Task: estimate the rev-vdW-DF2//r²SCAN+rVV10 result for H2 adsorbed on a full inhibitor layer of dichlorodimethylsilane (bound by SiMe2Cl2 + H* → SiC2H6Cl* + HCl; 2.8 per nm²) on a-SiO2 (4.1 OH/nm²) (simulation cell cross-section 1.45 nm²) (remark: r2SCAN+rVV10 missed its lab check on layers' densities and losses; one patch of a glass that a learned potential made; the slab has a lower form).
Answer: molecular adsorption energy (negative if bound) -0.08 eV

Task: estimate the r²SCAN+rVV10 result for tetraisopropoxohafnium adsorbed on a full inhibitor layer of acetic acid (bound by AcOH → C2H3O2* + ½ H2; 6.7 per nm²), less one molecule per cell, on bare Cu(111) slab (simulation cell cross-section 1.48 nm²) (remark: not checked against measurements).
Answer: molecular adsorption energy (negative if bound) -0.90 eV

Q: What does optB88-vdW//r²SCAN+rVV10 give for H2 adsorbed on amorphous MoO3 with 4.1 OH per nm² (a model of molybdenum's native oxide), carrying the product of Ru(chd)(CO)3 → Ru(chd)(CO)2* + CO (1.46 nm² cell) (remark: not checked against measurements; one patch of a glass that a learned potential made; the precursor's own reaction is doubtful)?
A: The molecular adsorption energy (negative if bound) is -0.09 eV.

Q: What does r²SCAN+rVV10 give for tricarbonyl(trimethylenemethane)ruthenium adsorbed on a full inhibitor layer of acetone (bound by acetone → C3H5O* + ½ H2; 4.4 per nm²) on bare Ru(0001) (1.57 nm² cell) (remark: not checked against measurements; it binds more strongly between the inhibitors)?
A: The molecular adsorption energy (negative if bound) is -0.72 eV.

Q: What does optB88-vdW//r²SCAN+rVV10 give for tricarbonyl(trimethylenemethane)ruthenium adsorbed on a full inhibitor layer of pentanenitrile (bound by BuCN → C5H8N* + ½ H2; 2.8 per nm²), less one molecule per cell, on TiN (100), bare (simulation cell cross-section 1.78 nm²) (remark: not checked against measurements)?
A: The molecular adsorption energy (negative if bound) is -1.26 eV.

Q: What does r²SCAN+rVV10 give for H2O adsorbed on a full inhibitor layer of butanoic acid (bound by nPrCOOH + OH* → C4H7O2* + H2O; 5.0 per nm²) on a-HfO2 (6.7 OH/nm²) (simulation cell cross-section 1.19 nm²) (remark: this method missed its lab check on layers' densities and losses; one patch of a glass that a learned potential made)?
A: The molecular adsorption energy (negative if bound) is -0.89 eV.

Task: estimate the optB88-vdW//r²SCAN+rVV10 result for bis(ethylbenzene)molybdenum adsorbed on β-phase Si3N4(0001) covered by 6.0 OH and 6.0 NH per nm² (simulation cell cross-section 1.50 nm²) (remark: not checked against measurements; the slab has a lower form).
Answer: molecular adsorption energy (negative if bound) -1.10 eV

Task: estimate the rev-vdW-DF2//r²SCAN+rVV10 result for tricarbonyl(cycloheptatriene)molybdenum adsorbed on hydroxylated m-ZrO2(-111) surface (4.5 bridging OH/nm²) (simulation cell cross-section 1.33 nm²) (remark: not checked against measurements; a lower, reacted state exists; includes a rearrangement of the surface).
Answer: molecular adsorption energy (negative if bound) -0.87 eV